DD-PBE0 on HSE06 geometries run on ZnGaInO4 in P2/m, No. 10, nitrogen–aluminum complex (N_{O}–Al_{Zn}), Ga and Zn ordered in rows, charge +1, spin 1/2, on the O site with 2 Ga and 2 Zn at a mean 2.03 Å, about Cs symmetry, nucleus: Zn with 4 O at 1.93 to 2.03 Å, 2.55 Å from the atom with the most spin finished: zinc-67 nuclear quadrupole coupling constant (NQCC) = 8.99 MHz, site spin magnetisation (Voronoi-cell integration) = 0.015 electrons
PBE0-D3(BJ) on r2SCAN+rVV10 geometries run on amorphous SiOC (9 at.% C, no H, modeled as Si42C10O64), reaction Si-O + NH3 → Si-NH2 + H-O of one molecule with one Si-O bond, mean over 3 typical bonds (remark: barely checked against measurements; the glass is a bond-switching model; probably about 0.2 eV too low, to judge by coupled cluster on molecules; at some sites the attacked bond doesn't fully break) finished: E(TS) − E(free molecule) − E(empty glass) = 1.50 eV
scalar-relativistic PBE0 run on isolated system of one neutral niobium atom and one neutral barium atom, lowest electronic state found, relative to the separate atoms (remark: not checked against measurements) finished: two-body interaction energy at 1.4 Å separation = 53.66 eV, two-body interaction energy at 1.5 Å separation = 35.16 eV, two-body interaction energy at 1.6 Å separation = 22.68 eV, two-body interaction energy at 1.8 Å separation = 8.744 eV, two-body interaction energy at 2 Å separation = 2.651 eV, two-body interaction energy at 2.2 Å separation = 0.338 eV
B2GP-PLYP-D3(BJ)//ωB97X-D3(BJ) run on gas-phase dissociation AlH(SMe) → Al(SMe) + H (remark: not checked against measurements) finished: bond strength (BDE, 0 K) = 1.77 eV
ωB97M-V//ωB97X-D3(BJ) run on gas-phase dissociation WF6(PMe3)⁺ (in loosely held pieces) → WF6⁺ + PMe3 (remark: not checked against measurements) finished: ΔE_diss(0 K) = 7.21 eV
ωB97X-D3(BJ) run on gaseous TiCpH⁻, quartet, anion of: (cyclopentadienyl)hydridotitanium (remark: a ground state's spin is unsure; more diffuse functions might bind the anion more) finished: zero-point vibrational energy (ZPVE) = 2.340 eV
B2GP-PLYP-D3(BJ)//ωB97X-D3(BJ) run on gaseous GaH2(NEtMe), name: (ethylmethylamido)dihydridogallium finished: vertical ionisation energy (VIE) = 8.24 eV
r2SCAN on r2SCAN+rVV10 geometries run on pristine W(110), O atom (bonded to C, and to 2 W of the surface) of intact adsorbed CO2, coverage 0.88 per nm² (remark: at best metastable, as a reacted form is lower) finished: Bader effective charge of oxygen in the ground state = -1.15 e, net Bader charge of the core-ionized oxygen atom, core-hole charge included = -0.75 e, number of electrons gained by the adsorbate on core-hole formation from Bader analysis, which overestimates the charge transfer = 0.72
harmonic transition-state theory on RPBE//rev-vdW-DF2 run on SiF3CH3* → SiF2CH3* + F* on Ru(0001) (remark: DFT didn't follow the whole path; the reactant is unbound in this method, so this means little) finished: log10(k1/s⁻¹), forward step, T = 200 °C = 1.2, log10(k1/s⁻¹), forward step, T = 300 °C = 2.9, log10(k1/s⁻¹), forward step, T = 400 °C = 4.2
r2SCAN+rVV10 run on a-SiO2 with 4.1 OH/nm², reaction O-H* + O-WCl4* → (O)2WCl3* + HCl (later ligand exchange; following O-H* + WCl5 → O-WCl4* + HCl; the grafted W is bonded to one O and one OH of the surface), 1.45 nm² cell (remark: one patch of a glass that a learned potential made) finished: transition-state interatomic distance of the H–Cl bond made in the reaction = 1.48 Å, TS bond length of the O–H bond that is cleaved = 1.32 Å, TS bond length of the W–Cl bond that is cleaved = 2.62 Å, lower bound on ν‡ (imaginary mode, absolute value) = 216 cm⁻¹
r2SCAN + transition-state theory with r2SCAN vibrations run on adatom of ruthenium on the (111)-oriented surface of CsCl-type RuSi terminated by silicon atoms, ideal cut, lowest-energy termination (remark: this method missed its lab check on pure metals' adatoms; this ideal face wouldn't be stable in equilibrium) finished: base-10 logarithm of the defect diffusion coefficient (cm²/s) at 300 °C = -20.2, log10 [δ_sD_s (cm³/s)], 100 °C, stoichiometric compound = -54.6, log10 [δ_sD_s (cm³/s)], 300 °C, stoichiometric compound = -39.1, log10 [δ_sD_s (cm³/s)], 400 °C, stoichiometric compound = -34.7
r2SCAN+rVV10 run on RP-phase Ca2ZrO4, (001) film at -2% biaxial strain, space group Pbca, the ideal Ruddlesden-Popper cell's axes a ≤ b (remark: this method missed its lab check; r2SCAN+rVV10 missed a lab check of how strain shifts anatase's soft mode) finished: frequency of the soft mode polarized along a = 90 cm⁻¹, soft-mode frequency along the b axis = 90 cm⁻¹, polar soft-mode frequency ωSM along c = 208 cm⁻¹, soft-mode fraction of the ionic dielectric constant along a = 0.20, soft-mode dielectric strength normalised to the sum over all polar phonons (E ∥ b) = 0.20, soft-mode dielectric strength normalised to the sum over all polar phonons (E ∥ c) = 0.37
detailed balance with unit sticking on r2SCAN+rVV10//rev-vdW-DF2 run on Ni(111) with adsorbed NHNH (remark: the same calculation in rev-vdW-DF2 missed its lab check on binding energies) finished: log10(k_des/s⁻¹) at 200 °C = -6.2, log10(k_des/s⁻¹) at 300 °C = -2.1, log10(k_des/s⁻¹) at 400 °C = 0.7
ωB97M-V//ωB97X-D3(BJ) run on gas-phase negative ion formation via e⁻ + SiFI3 → SiFI2⁻ + I (remark: not checked against measurements) finished: thermochemical threshold at 0 K = -0.26 eV
ωB97M(2)//PBE0-D3(BJ) run on the gas-phase reaction AlH2(OMe) → AlH + MeOH (remark: not checked against measurements) finished: enthalpy of activation at 298 K (one step) = 299.7 kJ mol⁻¹
scalar-relativistic ωB97M-V run on isolated system of one neutral nitrogen atom and one neutral cadmium atom, lowest electronic state found, relative to the separate atoms (remark: not checked against measurements) finished: two-body interaction energy at 0.45 Å separation = 944.1 eV, two-body interaction energy at 0.5 Å separation = 700.3 eV, two-body interaction energy at 0.6 Å separation = 386.9 eV, two-body interaction energy at 0.7 Å separation = 220.5 eV, two-body interaction energy at 0.8 Å separation = 131.3 eV, two-body interaction energy at 0.9 Å separation = 81.05 eV
CCSD(T)//PBE0-D3(BJ) run on gas-phase reaction SbCl2(OtBu) → SbCl2 + OtBu (remark: not checked against measurements) finished: bond dissociation enthalpy, ΔH_298 = 311.1 kJ mol⁻¹
HSE06 on r2SCAN geometries run on amorphous indium-zinc oxide (1:1 In:Zn), O atom (bonded to 1 In and 3 Zn; 2.95 Å from the defect) at interstitial H (charge -1; as a hydroxyl; nearest metals Zn at 2.4 Å, Zn at 2.4 Å, Zn at 2.5 Å, In at 2.7 Å and In at 3.0 Å) (remark: such values missed their lab check; a learned potential made the glass; it may ionize in a larger cell; metals trap two of the electrons, and in HSE06 such forms are almost never as stable as charge +1) finished: oxygen-17 quadrupolar coupling C_Q = 3.02 MHz
r²SCAN run on near-interfacial V_O in model 2 of an amorphous SiO2/InGaZnO4 bilayer, both layers amorphous, 1.3 Å into the amorphous InGaZnO4 from interface 2, total charge 0, reaction: the O vacancy + H2 → 2 H on its cations (remark: one path at one site in one model; an end point may not be fully relaxed; more than one step, with one saddle converged; not checked against measurements) finished: transition-state energy, ETS, with the bare neutral site and H2 in the gas phase as the energy zero = 1.63 eV
transition-state theory on HSE06-D3(BJ)//r2SCAN+rVV10 run on clean Si(001)-(2×1) under +3.0% biaxial strain, reaction AsH3(g) → AsH2* + H* (dissociative adsorption) at the two atoms of one dimer (bare Si and bare Si), 2.51 nm² cell (remark: r2SCAN+rVV10 missed its lab check on barriers) finished: log10 of the rate constant in s⁻¹ from the adsorbed state at 400 °C = 8.8, log10 of the rate constant in s⁻¹ from the adsorbed state at 600 °C = 9.7, log10 of the rate constant in s⁻¹ from the adsorbed state at 800 °C = 10.3, log10 of the rate constant in s⁻¹ from the adsorbed state at 1000 °C = 10.7
LAK with a full core hole on r2SCAN geometries run on amorphous indium-gallium oxide (1:1 In:Ga), O atom (neighbours In at 2.04 Å (which has 6 O), In at 2.14 Å (5 O), In at 2.15 Å (7 O); 3.4 Å from the defect) at an O vacancy (charge 0; the missing O was bonded to 1 In and 2 Ga; nearest metals Ga at 1.4 Å, Ga at 1.6 Å, In at 2.6 Å, In at 3.8 Å and In at 3.9 Å), 1 eV broadening, energy scale calibrated to ZnO's measured peak (remark: such values missed their lab check; a learned potential made the glass) finished: oxygen K-edge absorption peak energy (5th of 5 peaks) = 546.6 eV
rev-vdW-DF2 run on adsorbed SiI3OC(CH3)(CHC(CH3)(O)) on CoSi2(111) with Si termination (remark: a lower, chelated state may have been missed) finished: closest C(ads)–Co(surf) contact = 2.24 Å, closest C(ads)–Si(surf) contact = 1.95 Å, closest O(ads)–Si(surf) contact = 1.72 Å, longest intra-adsorbate C-C bond length = 1.52 Å, longest intra-adsorbate C-O bond length = 1.43 Å, intra-adsorbate O–Si bond length = 1.63 Å
GGA-PBEsol run on polar o-phase of Hf0.5Zr0.5O2 (space group Pca2_1) doped with Mo at 12.5% of cation sites and charge-balanced by vacancies on 6.25% of cation sites, stress-free, one quasi-random Zr14Hf12Mo4O64 cell finished: orientationally averaged static dielectric constant, clamped cell = 29.0, static dielectric constant along the long a axis at fixed strain = 25.0, ε22^S (static) = 29.1, static k value along the polar c axis at fixed strain = 33.0
HSE run on Zn-doped wurtzite BeO with Zn on 41.7% of cation sites, stress-free, one quasi-random Be28Zn20O48 cell, single domain (remark: not checked against measurements) finished: d33,f (clamped film, along c) = 2.61 pm/V